Computed values

Q: What does LAK on r²SCAN geometries give for a Zn atom (bonded to 4 O; 2.94 Å from the defect) at interstitial H (charge +1; as a hydroxyl; nearest metals Ga at 2.5 Å, Zn at 2.5 Å, Zn at 2.7 Å, Ga at 2.7 Å and Ga at 2.8 Å) in non-crystalline InGaZnO4 (remark: such values missed their lab check; a learned potential made the glass; includes a lasting rearrangement of the glass)?
A: The zinc-67 quadrupolar coupling C_Q is -20.5 MHz.